DFT results

Ca2Sn3O8 (P63mc) was studied in r²SCAN, where its high-frequency dielectric constant equals 3.45, its ionic permittivity equals 5.48, its refractive index n equals 1.86, its birefringence equals 0.179, its sub-bandgap reflectance equals 0.090 and its electronic polarisability equals 19.8 Å³ per formula unit.
ScNiAl2 (Cmcm) was studied in r²SCAN, where its phonon energy at which the cumulative resistivity at 77 K reaches 50% of its total equals 20 meV.
chalcopyrite MgSiP2 was studied in r²SCAN+SOC, where its undoped electrical conductivity over relaxation time at 900 K equals 0.00024 ×10¹⁸ per Ω m s.
Mg5VO6 (C2/m) (at 600 K) was studied in r²SCAN+U, where its lattice contribution to the thermal conductivity equals 14 W/(m K), its isotopically pure lattice thermal conductivity equals 14 W/(m K), its lattice contribution to the thermal conductivity with 100 nm grains equals 9.6 W/(m K), its lattice thermal diffusivity (D_lat) equals 3.4 mm²/s, its isochoric heat capacity per unit volume equals 4.05 MJ/(m³ K) and its heat-capacity-weighted anharmonic linewidth-to-frequency ratio in percent equals 1.9.